Computed values

TmPdAl (Pnma), (001) surface, ending in Tm over Pd
functional: r²SCAN
directionally averaged tensile surface stress: 2.0 N/m

C10H18MnN2O8 (P21/c), (010) surface, ending in 2 H (out of 3 H) over CH (out of CH2O), H, HN, CH, HO (out of CH2O), CO, H (out of 3 H) and CO2
functional: r2SCAN+rVV10
directionally averaged tensile surface stress: -0.1 N/m

terbium monoantimonide (TbSb) (Fm-3m, #225), (111) surface, top layer a half-occupied layer of Sb, then Tb
functional: r2SCAN+rVV10
directionally averaged tensile surface stress: -0.2 N/m

Mg2Ir2Ge (Immm), (101) surface, ending in half a plane of Ge over Mg
functional: r²SCAN
directionally averaged tensile surface stress: 1.4 N/m

(110)-oriented AuBaFSe surface (Cmme, #67), top layer a half-occupied layer of Au, then BaSeF
functional: r²SCAN
directionally averaged tensile surface stress: 0.2 N/m

protactinium mononitride (PaN) (Fm-3m, #225), (111) surface, top layer a half-occupied layer of N, then Pa
functional: r²SCAN
directionally averaged tensile surface stress: 1.0 N/m

calcium zinc antimonide (CaZn2Sb2) (P-3m1, #164), (10-11) surface, top layer Zn, then Sb
functional: r2SCAN+rVV10
directionally averaged tensile surface stress: 0.3 N/m

hafnium digermanide (HfGe2) (Cmcm, #63), (010) surface, top layer Ge, then Hf
functional: r²SCAN
directionally averaged tensile surface stress: 1.3 N/m

Mn-Au compound Mn2Au (I4/mmm, #139), (001) surface, top layer Mn, then Au
functional: r²SCAN
directionally averaged tensile surface stress: 0.4 N/m

TiVInC (P-3m1), (10-11) surface, ending in half a plane of Ti over half a plane of C, In, V, half a plane of Ti and C
functional: r²SCAN
directionally averaged tensile surface stress: 1.5 N/m

Tb-Ga compound TbGa (Cmcm, #63), (110) surface, top layer Tb, then Ga
functional: r²SCAN
directionally averaged tensile surface stress: 0.1 N/m

barium copper phosphide (BaCu2P4) (Fddd, #70), (010) surface, top layer 2 P, then BaCu2
functional: r²SCAN
directionally averaged tensile surface stress: 0.5 N/m

PdSn2 (I41/acd), (116) surface, ending in Sn over 2 Sn
functional: r²SCAN
directionally averaged tensile surface stress: 1.9 N/m

Pt3Al (Pm-3m), (100) surface, ending in half a plane of Pt over PtAl
functional: r²SCAN
directionally averaged tensile surface stress: 1.6 N/m

barium zirconium oxide (BaZrO3) (I4/mcm, #140), (100) surface, top layer O, then BaZrO
functional: r²SCAN
directionally averaged tensile surface stress: 0.1 N/m

europium disilicide (EuSi2) (I41/amd, #141), (101) surface, top layer Eu, then Si
functional: r²SCAN
directionally averaged tensile surface stress: 0.5 N/m

barium iridium gallium boride (Ba2Ir2Ga2B) (C2/m, #12), (100) surface, top layer Ga, then Ir
functional: r²SCAN
directionally averaged tensile surface stress: 0.3 N/m

Nb-Mn-Rh compound Nb6MnRh (Pm-3, #200), (211) surface, top layer 2 Nb, then Nb2MnRh
functional: r²SCAN
directionally averaged tensile surface stress: 2.2 N/m

manganese nickel germanide (MnNi6Ge) (P4/mmm, #123), (201) surface, top layer MnNi6Ge, then MnNi6Ge
functional: r²SCAN
directionally averaged tensile surface stress: 2.2 N/m

Sr2Cu(PO4)2 (C2/m), (20-1) surface, ending in Sr over O
functional: r²SCAN
directionally averaged tensile surface stress: -0.7 N/m

Y-Cu-In compound Y2Cu2In (P4/mbm, #127), (110) surface, top layer a half-occupied layer of In, then Y
functional: r²SCAN
directionally averaged tensile surface stress: 0.6 N/m

Fe-Co-Al compound FeCoAl2 (I4/mmm, #139), (101) surface, top layer a half-occupied layer of Fe, then Al
functional: r²SCAN
directionally averaged tensile surface stress: 2.5 N/m

magnesium indium aluminum fluoride (MgInAlF6) (P312, #149), (0001) surface, top layer a half-occupied layer of In, then 3 F
functional: r²SCAN
directionally averaged tensile surface stress: 0.1 N/m

(001)-oriented B33 titanium nickelide surface, top layer TiNi, then TiNi
functional: r²SCAN
directionally averaged tensile surface stress: 1.3 N/m